DFT results

low quartz (silica), H_i–F_O, charge -1, spin 1/2, about C1 symmetry, nucleus: H with 2 Si at 1.63 to 1.82 Å, part of the defect, 1.82 Å from the atom with the most spin; DFT-HSE06 (remark: this charge is never the stable one); eigenvalue of A(¹H) closest to zero 395 MHz; middle principal ¹H HFC value by magnitude 401 MHz; largest-magnitude eigenvalue of A(¹H) 407 MHz
magnesium oxide (MgO), H_i–H_i, charge -1, spin 1/2, about D2h symmetry, nucleus: H with 1 H at 1.21 Å and 4 Mg at 1.76 to 2.04 Å, part of the defect and with the most spin, mean of 2 alike; DFT-HSE06 (remark: this charge is never the stable one); eigenvalue of A(¹H) closest to zero 605 MHz; middle principal ¹H HFC value by magnitude 606 MHz; largest-magnitude eigenvalue of A(¹H) 615 MHz
aluminum nitride (AlN), H_i–C_N, charge -1, spin 1/2, about Cs symmetry, nucleus: H with 1 C at 1.76 Å and 1 Al at 1.80 Å, part of the defect and with the most spin; DFT-HSE06 (remark: this charge is never the stable one); eigenvalue of A(¹H) closest to zero 692 MHz; middle principal ¹H HFC value by magnitude 692 MHz; largest-magnitude eigenvalue of A(¹H) 711 MHz